crystal, space group, theory, result
rhombohedral MnNiAs2O6, R3m, PET-OMat-S (machine-learned potential), G_Hill 36.82 GPa; polycrystalline Young's modulus (Hill) 95.16 GPa; second-order elastic constant C11 164.3 GPa; second-order elastic constant C12 75.52 GPa; second-order elastic constant C13 34.16 GPa; second-order elastic constant C33 104.0 GPa
Ba2Sr2BiSb, Imm2, SevenNet-0 (machine-learned potential), G_Hill 7.98 GPa; polycrystalline Young's modulus (Hill) 21.31 GPa; ω_max(Γ) of the simulation cell 91.03 1/cm; mixing enthalpy with respect to I4mm Ba4BiSb and I4mm Sr4BiSb 9.270 meV atom⁻¹
cubic CaMgGe, F-43m, PET-OMat-S (machine-learned potential), G_Hill 24.68 GPa; polycrystalline Young's modulus (Hill) 60.17 GPa; second-order elastic constant C11 82.72 GPa; second-order elastic constant C12 12.13 GPa; second-order elastic constant C44 19.37 GPa; Voigt-Reuss-Hill Poisson ratio ν_VRH 0.219
orthorhombic Li3PS2Se2, Fmm2, PET-OMAD-S (machine-learned potential), G_Hill 9.27 GPa; polycrystalline Young's modulus (Hill) 25.30 GPa